DFT results

With r2SCAN with HSE06 band edges, we obtain for HfSb on amorphous HfO2 (remark: a learned potential made the glass; doubtful) a Schottky barrier height for holes of 4.16 eV. Calculations on a crystalline HfTaC2 gate on a-ZrO2, with 7 interfacial O atoms per nm² with r2SCAN with HSE06 band edges (remark: a learned potential made the glass; doubtful) yield a Schottky barrier height for holes of 4.089 eV. Calculations on a crystalline HfAlN2 gate on a-ZrO2, with 4.5 interfacial O atoms per nm² with r2SCAN with HSE06 band edges (remark: a learned potential made the glass; doubtful) yield a Schottky barrier height for holes of 4.32 eV. Calculations on an a-Ga0.8Y0.2O1.5/4H-SiC stack with r2SCAN with hybrid band edges (remark: a learned potential made the glass) yield a valence-band offset ΔEv (barrier for holes from 4H-SiC into Ga0.8Y0.2O1.5) of 2.385 eV. Calculations on an a-Y0.7Ti0.3O1.65/GaN stack with r2SCAN with hybrid band edges (remark: a learned potential made the glass) yield a valence-band offset ΔEv (barrier for holes from GaN into Y0.7Ti0.3O1.65) of 1.059 eV. Calculations on a Sr3Hf gate on a-ZrO2 with r2SCAN with HSE06 band edges (remark: a learned potential made the glass; doubtful) yield a Schottky barrier height for holes of 4.358 eV. Calculations on a crystalline Ni3Ir gate on a-Al2O3, with 4.5 interfacial O atoms per nm² with r2SCAN with HSE06 band edges (remark: a learned potential made the glass; doubtful) yield a Schottky barrier height for holes of 2.451 eV. With r2SCAN with HSE06 band edges, we obtain for Ni3Ti on amorphous ZrO2 (remark: a learned potential made the glass; doubtful) a Schottky barrier height for holes of 3.774 eV. With r2SCAN with HSE06 band edges, we obtain for a largely disordered NiPb gate on a-Al2O3, with 7 interfacial O atoms per nm² (remark: a learned potential made the glass; doubtful) a Schottky barrier height for holes of 3.21 eV. With r2SCAN with hybrid band edges, we obtain for amorphous Al0.9Lu0.1O1.5 on GaN (remark: a learned potential made the glass) a valence-band offset ΔEv (barrier for holes from GaN into Al0.9Lu0.1O1.5) of 1.302 eV. With r2SCAN with HSE06 band edges, we obtain for a Pb3Fe gate on a-HfO2 (remark: a learned potential made the glass; doubtful) a Schottky barrier height for holes of 3.678 eV. Calculations on a crystalline AgMg gate on a-Al2O3 with r2SCAN with HSE06 band edges (remark: a learned potential made the glass; doubtful) yield a Schottky barrier height for holes of 5.121 eV.